{"formula": "H interstitial near the interface of SiO2 and Si0.75Ge0.25(001) strained to Si", "case": "distance to interface 2 = 0.9 Å, in a-SiO2, CN(O) = 1 at q = +1, CN(Si) = 1 at q = -1", "xc": "r2SCAN", "remark": "one site in one model; its rebonding leaves an atom further out short of a bond; the same calculation in HSE06 missed its lab check", "thermodynamic charge transition level ε(+1/0) referenced to the Si0.75Ge0.25 valence band maximum [eV]": 0.18}
{"formula": "interstitial O near the interface of HfO2/SiO2 on Si0.75Ge0.25(001) strained to Si", "case": "0.0 Å into the Si0.75Ge0.25 from interface 1, the upper (001) face of Si0.75Ge0.25 against SiO2, bonded to 2 Si at charge 0, bonded to 2 Si at charge -2", "xc": "HSE06", "remark": "one site in one model; one charge is only metastable; its rebonding leaves an atom further out short of a bond; the defect moves or rebonds away from this site; not converged with the cell's size; this method missed its lab check", "thermodynamic charge transition level ε(0/-2) referenced to the Si0.75Ge0.25 valence band maximum [eV]": 2.01, "CTL (0/-2) depth below the Si0.75Ge0.25 CBM [eV]": -1.10, "(0/-2) charge transition level above the VBM of amorphous SiO2 [eV]": 6.23, "(0/-2) charge transition level below the CBM of amorphous SiO2 [eV]": 1.24, "(0/-2) charge transition level above the VBM of amorphous HfO2 [eV]": 5.47, "(0/-2) charge transition level below the CBM of amorphous HfO2 [eV]": 0.09}